| Crystal | Symmetry | Case | Theory | Result |
|---|---|---|---|---|
| Hf7N7Te3 | P-3 | - | DFT-r2SCAN | D_calc 10.12 g/cm^3; cohesive energy 6.61 eV/atom; density of states at the Fermi level 0.142 per eV per atom |
| holmium pyrogermanate | C2/m | (1 1 0) surface | DFT-r2SCAN | surface formation energy 1.1 J m-2 |
| WIr2 | Cmcm | - | DFT-r2SCAN | K0 370 GPa |
| ScTa2C3 | P-3m1 | - | DFT-r2SCAN | formation energy from the elements -0.8 eV/atom |